First-principles data

otherwise hydrogen-covered silicon (110) face, those unreacted Si-H bonds that were held in place (9 per cell) around the step B2H6(g) → BH3* + BH3(g) (at two bonded surface atoms (bare Ge and bare Ge)), 1.3 nm² cell; finite-field PBEsol (remark: not checked against measurements; the product may have lower forms; each bond is taken as a local mode); summed IR stretch intensity (after the step, E ⊥ surface) 54 km/mol
reaction Ni(Cp)* → Ni(cyclo[CCHCHCHCH])* + H* on Al-terminated NiAl(100); RPBE//rev-vdW-DF2; activation barrier relative to the adsorbed reactant 1.62 eV
gas-phase dissociative ionization e⁻ + LaEt2(NH2) → LaEt2 + NH2⁺ + 2 e⁻; PBE0-D3(BJ)//ωB97X-D3(BJ) (remark: not checked against measurements); thermochemical reaction threshold ΔE(0 K) 15.03 eV
atomic Cl on the Ni-terminated δ-Ni2Si(100) surface, axes b < a < c, 1.9 Cl atoms/nm², most stable site; rev-vdW-DF2 (remark: this method missed its lab check on pure metals; the clean slab may be magnetic); Cl adsorption energy relative to gas-phase HCl − ½ H2, negative when exothermic -1.28 eV
amorphous In-Ga-O with In:Ga = 2:1, In atom (bonded to 5 O; to 6 O without the defect; 3.92 Å from the defect) at an O vacancy (charge 0; the missing O was bonded to 2 In and 2 Ga; nearest metals In at 1.8 Å, Ga at 1.8 Å, In at 2.1 Å, Ga at 2.3 Å and Ga at 3.7 Å); HSE06 on r²SCAN geometries (remark: such values missed their lab check, which had only other elements; a learned potential made the glass); ¹¹⁵In quadrupole coupling C_Q (eQV_zz/h) 388 MHz
TiSi2 [Cmcm], P trapped at a vacancy of Ti, P next to 8 Si, including the vacancy's formation, P taken from P2 gas, removed Ti referred to the pure element; r²SCAN+rVV10 on rescaled r²SCAN geometries (remark: not checked against measurements); solution energy without ZPE correction 3.47 eV; solution energy including r2SCAN zero-point energy 3.49 eV
bare Cu2O(111), surface Cu atom (bonded to O; 2.8 Å below the adsorbate-free surface's top heavy atom; one of 4 alike) beside reacted AlMe2Cl (split into CH3AlCl (on Cu and O) and CH3O (with O from the slab, with no bond to the surface)), coverage 0.81 per nm²; HSE06 ΔSCF on r²SCAN+rVV10 geometries (remark: its lab check passed, but had no case like this; another termination may be more stable; the surface is metastable, as it has a lower form; other products may be lower; less sure for a transition metal in a compound); Cu 2p3/2 core-level shift with respect to the substrate line 0.21 eV
interstitially incorporated In in amorphous Ti38B25N37, relaxed from the largest voids, mean over sites; RPBE on r²SCAN geometries (remark: the same calculation in r2SCAN missed its lab check; a learned potential made the glass; single hops understate the barrier to diffusion); smallest single-jump activation barrier 1.75 eV; E_sol at the saddle point of the easiest hop, referenced to bulk In 4.05 eV
GaP, pair made of a vacant gallium site and silicon incorporated on the gallium sublattice, charge 0, Cs symmetry; HSE06 at r²SCAN's lattice (remark: the ground state's spin is unsure); mean bond length d_Si–P from the defect Si to its 4 nearest P atoms (64-atom host supercell, 1×1×1 k-mesh) 2.281 Å
low-density a-InGaZnO4 (ρ = 5.24 g/cm³), O atom (neighbours Ga at 1.84 Å (which has 4 O), Ga at 1.89 Å (4 O), Zn at 2.01 Å (5 O); 2.53 Å from the defect) at an O vacancy with one H 3.9 Å away (charge -1; as H on metal; the missing O was bonded to 2 In and 1 Ga; the metals nearest to the vacant site are In at 1.6 Å, In at 2.0 Å, In at 2.9 Å, In at 3.5 Å and Ga at 3.5 Å); HSE06 on r²SCAN geometries (remark: such values missed their lab check; a learned potential made the glass; metals trap two of the electrons, and in HSE06 such forms are almost never as stable as charge +1); C_Q(¹⁷O) 4.83 MHz; ηQ 0.43
amorphous Ga-Zn-O with Ga:Zn = 1:1, O atom (bonded to 1 Ga and 3 Zn; 3.81 Å from the defect) at interstitial H (charge -1; as a hydroxyl; nearest metals Ga at 2.5 Å, Zn at 2.6 Å, Zn at 2.8 Å, Zn at 2.8 Å and Ga at 3.1 Å); HSE06 on r²SCAN geometries (remark: such values missed their lab check; a learned potential made the glass; metals trap two of the electrons; includes a lasting rearrangement of the glass); C_Q(¹⁷O) 1.42 MHz
a single Sn adatom at a close-packed step of Ir(100); transition-state theory on r²SCAN+rVV10 (remark: this method missed its lab check on barriers); k_edge per path for hopping along the step foot (T = 25 °C) 690 s⁻¹; k_edge per path for hopping along the step foot (T = 100 °C) 61000 s⁻¹; k_edge per path for hopping along the step foot (T = 250 °C) 9.9e+06 s⁻¹; k_edge per path for hopping along the step foot (T = 400 °C) 1.7e+08 s⁻¹
hexagonal La2O3, yttrium incorporated on the lanthanum sublattice, charge -1, spin 1/2, about Cs symmetry, nucleus: La with 7 O at 2.37 to 2.90 Å, 3.73 Å from the atom with the most spin, mean of 2 alike; PBEsol on HSE06 geometries (remark: hardly checked against measurements for such a metal; the defect's images may have set the spin's place; the orbital term is left out, and may be large; the isotropic part lacks core polarization); ¹³⁹La Fermi contact hyperfine coupling -2.05 MHz; anisotropic ¹³⁹La hyperfine coupling constant b (A∥ = a + 2b) 4.09 MHz
HfZrO4 [Pc], Al on Hf's site next to W on Hf's site, polar orthorhombic phase, Hf and Zr in alternate (001) planes, charge 0, spin 1/2, about C1 symmetry, nucleus: Hf with 7 O at 2.03 to 2.26 Å, 3.79 Å from the atom with the most spin; DD-PBE0 on HSE06 geometries; Voronoi spin population of the atom 0.003 electrons
H3O⁺-mediated Si–N bond hydrolysis in SiF3–NHCH3 (SiCN cluster model) in aqueous solution, 3 further explicit waters, etchant at 1 mol/L, associative path; LC-ωPBE-D3(BJ)/SMD//B3LYP-D4 (remark: this method missed its lab check; the change with temperature is unreliable; probably too high, as the hydronium must stay beside the bond; ωB97M-V's Si-N barriers are far below those from measured etch rates); base-10 logarithm of the per-bond Eyring rate in s⁻¹ at 80 °C and an etchant concentration of 1 mol L⁻¹ 2.6; base-10 logarithm of the per-bond Eyring rate in s⁻¹ at 160 °C and an etchant concentration of 1 mol L⁻¹ 4.1
YAG (Y3Al5O12) [Ia-3d], Cd on Al's site, on the 16a site with 6 O neighbours at a mean 1.92 Å; DD-RSH-CAM; shortest Cd–O bond length, q = +1 2.11 Å; displacement of Cd from the lattice site in charge state +1 0.00 Å; shortest Cd–O bond length, q = 0 2.12 Å; displacement of Cd from the lattice site in charge state 0 0.00 Å; shortest Cd–O bond length, q = -1 2.21 Å; displacement of Cd from the lattice site in charge state -1 0.00 Å
reactant complex of the gas-phase abstraction Rh(MeCp)(chd) + OH → Rh(cyclo[C(CH2)CHCHCHCH])(chd) + H2O, doublet; chd: 1,3-cyclohexadiene; ωB97X-D3(BJ); S − ΣS(free reactants) at 298 K, 1 bar -140.4 J/(mol K); d(Rh–O) of the additional bond between the reactants 2.09 Å; Rh-O MBO (additional reactant–reactant bond) 0.68; Hirshfeld fragment charge (first reactant) 0.33 e; α minus β electron population on the first reactant's atoms 0.87
adlayer of CuCp on Al/Cu-terminated η2-CuAl(001) (axes b < c < a), 1.48 nm² cell; r²SCAN+rVV10//rev-vdW-DF2 (remark: not checked against measurements); E_f per adsorbate at 4.7 nm⁻² (average, referenced to Cu(s), CH4(g) and H2(g)) 6.48 eV
Si dangling bond with three Si back-bonds in the presence of added SH, near the HfO2/Si(001) interface, 0.7 Å into the Si from interface 2, the lower (001) face of Si against HfO2; DFT-HSE06 (remark: one site in one model; shallow levels aren't counted; a lower structure may be missing; the passivant also bonds to other atoms; a nearby site is lower; a lower state of another sort isn't counted; its depth differs with its charge); stable charge state throughout the Si band gap 0.00 e
alpha-Al2O3, interstitial ruthenium atom, charge -1, spin 1/2, about C1 symmetry, nucleus: Al with 6 O at 1.86 to 2.05 Å, 2.88 Å from the atom with the most spin; DFT-HSE06 (remark: this charge is never the stable one; the isotropic part lacks core polarization); isotropic component of the aluminum-27 hyperfine interaction -10.2 MHz; ²⁷Al anisotropic hyperfine constant b (A∥ = a + 2b) 1.31 MHz
AlN(10-10), with one NH2 on each top Al and one H on each top N, band of the bend of NH bonded to Al and Hf (mixed with the antisymmetric Al-N stretch of NH bonded to three Al; the lower in wavenumber of 2 such; one mode per cell) at the reacting site after the step N-H* + Hf(NEtMe)4 → N-Hf(NEtMe)3* + HNEtMe, 0.9 nm² cell; DFT-PBEsol (remark: not checked against measurements; the product may have lower forms; rough, from few k-points); IIR per cell (in-plane, x + y) 200 km/mol
gas-phase dissociative ionization e⁻ + As(NMe2)3 → As(NMe2)2 + NMe2⁺ (rearranged) + 2 e⁻; CCSD(T)//ωB97X-D3(BJ) (remark: not checked against measurements); thermochemical reaction threshold ΔE(0 K) 8.28 eV
baddeleyite-type HfO2, pair made of tantalum incorporated on the hafnium sublattice and nitrogen incorporated on the oxygen sublattice, charge +1, spin 1/2, on the O site with 3 Hf at a mean 2.08 Å, about C1 symmetry, nucleus: N with 1 Ta at 2.02 Å and 2 Hf at 2.16 to 2.22 Å, part of the defect and with the most spin; r²SCAN on HSE06 geometries (remark: this charge is never the stable one); ¹⁴N quadrupole coupling constant e²qQ/h 6.08 MHz; Voronoi spin population of the atom 0.810 electrons
reaction WO2Cl2(g) + 3/2 N2H4(g) → W(s) + 3/2 N2(g) + 2 HCl(g) + 2 H2O(g); ωB97M-V with measured sublimation enthalpies (remark: this method missed its lab check); ΔrH(298 K) -1.38 eV
neutral Cl atom loss from gas-phase SbCl3(thf) on electron-impact ionization, e⁻ + SbCl3(thf) → SbCl2(thf)⁺ + Cl + 2 e⁻, thf: tetrahydrofuran; ωB97M-V//ωB97X-D3(BJ) (remark: not checked against measurements); thermochemical reaction threshold ΔE(0 K) 9.82 eV
antipolar Pbca phase of Hf0.5Zr0.5O2 with 3.12% cation-site Sc and 1.56% anion-site H substitution, stress-free, one quasi-random Zr16Hf15ScO63H cell; DFT-r2SCAN (remark: not checked against measurements); energy relative to the polar orthorhombic Pca2_1 phase -9.6 meV per formula unit
rutile GeO2, iridium incorporated on the germanium sublattice, charge 0, spin 1/2, about D2h symmetry, nucleus: Ir with 6 O at 1.94 to 1.97 Å, part of the defect and with the most spin; PBEsol on HSE06 geometries (remark: transition-metal guests' couplings missed their lab check; the orbital term is left out, and may be large; the isotropic part lacks core polarization); anisotropic ¹⁹³Ir hyperfine constant b (A∥ = a + 2b) -20.8 MHz
amorphous Ga-Zn oxide (Ga:Zn = 1:5), Ga atom (bonded to 4 O; 2.54 Å from the defect) at interstitial H (charge +1; as a hydroxyl; nearest metals Zn at 2.4 Å, Ga at 2.5 Å, Zn at 2.6 Å, Zn at 2.6 Å and Zn at 2.8 Å); LAK on r²SCAN geometries (remark: such values missed their lab check; a learned potential made the glass; includes a lasting rearrangement of the glass); ⁷¹Ga quadrupolar coupling constant C_Q -14.9 MHz
6-layer MoS2 with AbA BcB CaC AbA BcB AbA stacking, sites lettered from the bottom, anions in capitals; optB86b-vdW (remark: not checked against measurements); unit-cell parameter frozen at the single-layer value 3.161 Å; electrostatic potential offset between vacuum plateaus (top minus bottom) -178.3 mV; vertical 2D polarization (up is positive) -1.579 pC/m
InP(110) surface without adsorbates, recoil ejection of P from the surface, kick along the outward normal to the P atom, which has 3 P-In bonds to the surface and lies 0.01 Å below the highest atom, 1.47 nm² cell at 0 K; r²SCAN+rVV10 on r²SCAN geometries (remark: not checked against measurements); unrelaxed binding energy of P (cost of removal as a neutral atom, all atoms fixed) 5.57 eV
amorphous Ga-Zn oxide (Ga:Zn = 5:1), Ga atom (bonded to 4 O; 3.11 Å from the defect) at interstitial H (charge -1; as a hydroxyl; nearest metals Ga at 2.3 Å, Ga at 2.4 Å, Ga at 2.4 Å, Zn at 2.7 Å and Ga at 3.1 Å); DFT-r2SCAN (remark: such values missed their lab check; a learned potential made the glass; metals trap two of the electrons; includes a lasting rearrangement of the glass); ⁷¹Ga quadrupolar coupling constant C_Q -25.1 MHz; ηQ 0.39
O absorbed interstitially just under the (111) surface of Pd, the most weakly bound atom of an adsorbed layer of 15.1 O atoms/nm² (9 per cell), with the others left on the surface, most stable site 2.15 to 4.3 Å deep; rev-vdW-DF2 (remark: metastable, as a structure with a displaced host atom lies over 1 eV lower); vertical offset of O above the highest atoms of the clean substrate -3.76 Å; O–Pd NN distance 1.94 Å; distance between O and its nearest O neighbour in the adsorbed layer 5.38 Å; AIM atomic charge q_O -0.71 e